Computed values

K3BiTe3 in P213 by r2SCAN+rVV10 -> density of states effective mass for electrons 7.7 mₑ, effective density of states for electrons at T = 300 K 5.4e+20 cm^-3, energy separation to the next conduction band 0.00 eV, effective hole mass 4.5 mₑ, valence band DOS mass 7.8 mₑ, effective density of states for holes at T = 300 K 5.5e+20 cm^-3
CuTaF6 in #12 by r2SCAN+rVV10 -> spin-orbit-corrected cohesive energy E_coh 5.06 eV atom⁻¹
TiV3Sb2(PO4)6 in #1 by r2SCAN+U -> formation energy from the elements -2.4 eV atom⁻¹
Y2IrPtSi4 in #38 by DFT-r2SCAN -> rigidity modulus 54.5 GPa, E 145 GPa, Poisson's ratio 0.33, mass density 7.82 g/cm3, B 137 GPa, Ranganathan–Ostoja-Starzewski anisotropy index 0.18
SrYAg2 in #38 by DFT-r2SCAN -> σ_abs/V for a small spherical nanoparticle in water at λ = 400–700 nm 36 μm²/μm³, σ_abs/V for a small spherical nanoparticle in water at λ = 700–1350 nm 6.4 μm²/μm³
ordered Ba0.25Sr0.75S in #65 by r2SCAN+rVV10 -> bulk elastic modulus 52 GPa
SrAu2SiSe4 in I222 by r2SCAN+rVV10 -> hole effective mass along c 0.27 mₑ, hole effective mass along the b axis 0.44 mₑ, hole effective mass along [100] 1.9 mₑ
Fr2NaHoBr6 in Fm-3m by r2SCAN+rVV10 (remark: 4f levels left out) -> calculated lowest direct bandgap 4.87 eV, calculated energy gap including spin-orbit interaction 4.70 eV, calculated lowest direct energy gap with spin–orbit effects 4.70 eV
Sc4PdCu2Al in R-3m by DFT-r2SCAN -> density of states at the Fermi energy 0.70 per eV per atom
C8H12Cl2N4Zn in #2 by DFT-HSE06 -> calculated VBM–CBM gap 3.5 eV
DyMo6Se8 in R-3 by DFT-r2SCAN -> Mo–Se nearest-neighbor distance 2.52 angstrom, Dy–Se nearest-neighbor distance 2.80 angstrom
BaCu6Si2 in P4/mmm by DFT-r2SCAN -> formation energy from the elements -0.1 eV atom⁻¹
C19H15ClN4O in #9 by r2SCAN+rVV10 shifted to the HSE06 gap -> direct-transition absorption onset at α = 1 × 10⁴ cm⁻¹ 3.58 eV, calculated optical absorption onset relative to Eg 0.00 eV, direct-transition absorption onset at α = 10 × 10⁴ cm⁻¹ 3.68 eV, direct absorption coefficient at 589 nm 0.00 per μm, ideal PCE at 0.5 μm absorber thickness (direct transitions only) 0.9 %
LaTiRh2Al in #119 by DFT-r2SCAN -> Rh–Al nearest-neighbor distance 2.53 angstrom, Ti–Rh nearest-neighbor distance 2.53 angstrom, La–Rh nearest-neighbor distance 3.21 angstrom
SrCu2Al5 in Immm by DFT-r2SCAN -> average volume per atom 18 Å^3/atom
Hf4Ni4Si7 in #139 by DFT-r2SCAN -> formation energy from the elements -0.7 eV atom⁻¹
Ti5Ir6In in #65 by DFT-r2SCAN -> plasma frequency 3.85 eV, rms electron group velocity at EF 3.88 ×10⁵ m/s, ρ0 × λ 13.8 ×10⁻¹⁶ Ω m², lowest Drude plasma frequency 2.77 eV, maximum plasma frequency 5.33 eV, resistivity × MFP along the best axis 7.74 ×10⁻¹⁶ Ω m²
Cs2AlF6 in #225 by DFT-HSE06 -> calculated VBM–CBM gap 0.9 eV
C18H20Cl6N2Si2 in P-1 by r2SCAN+rVV10 -> electron effective mass m* 3.60 mₑ
C12H11Cl2MnN5O in #9 by r2SCAN+rVV10 -> net magnetization 0.2 μB/atom
C4H10CaN2O10 in C2/c by r2SCAN+rVV10 -> O–H nearest-neighbor distance 0.98 angstrom, C–H nearest-neighbor distance 1.09 angstrom, O–N nearest-neighbor distance 1.22 angstrom, Ca–O nearest-neighbor distance 2.34 angstrom
Sc4Zn3Al in #166 by DFT-r2SCAN -> average Bader volume per Sc atom 12.4 Å3, average Bader volume per Zn atom 24.4 Å3, average Bader volume per Al atom 26.8 Å3
MnCl2·2H2O in #12 by r2SCAN+U+rVV10 -> occupation n_3p per Cl atom 5.6, occupied Cl 3p band center relative to the valence band maximum -2.34 eV
La12Ir6Sn in Im-3, 193Ir Mössbauer spectrum by DFT-r2SCAN -> isomeric shift of iridium referred to Ir metal 2.65 mm/s